Simulation summary

## rutile stannic oxide, fluorine incorporated on the oxygen sublattice next to indium incorporated on the tin sublattice (F_O–In_Sn), charge +1, spin 1/2, about Cs symmetry, nucleus: Sn with 6 O at 2.04 to 2.09 Å, 4.79 Å from the atom with the most spin, mean of 2 alike
PBEsol on HSE06 geometries results
remark: the isotropic part lacks core polarization
isotropic component of the tin-119 hyperfine tensor: 25.8 MHz
anisotropic part (A∥ − a)/2 of the ¹¹⁹Sn hyperfine interaction: -0.20 MHz